Computed values

| Formula | System | Functional | Remark | Valence-band maximum relative to that of the wurtzite phase, aligned at the anions [eV] | E_CBM − E_CBM(wurtzite), aligned at the anions [eV] |
|---|---|---|---|---|---|
| AlN:B (25 cat%), layered hexagonal structure with the layers fixed flat | stress-free, one quasi-random Al36B12N48 cell | HSE06 on r2SCAN+rVV10 geometries | not checked against measurements | 0.50 | -0.26 |
| rock salt Ga0.75Sc0.25N with B on 4.17% of the cation sites | stress-free, one quasi-random Ga34Sc12B2N48 cell | HSE06 on r2SCAN+rVV10 geometries | not checked against measurements | 0.52 | -0.29 |
| zb-GaN:Sc with Sc on 20.8% of cation sites | stress-free, one quasi-random Ga38Sc10N48 cell | HSE06 on r2SCAN+rVV10 geometries | not checked against measurements | -0.11 | -0.18 |
| zinc blende GaN with Mg on 4.17% of the cation sites and Si on 4.17% of the cation sites | stress-free, one quasi-random Ga44Mg2Si2N48 cell | HSE06 on r2SCAN+rVV10 geometries | not checked against measurements | 0.22 | -0.19 |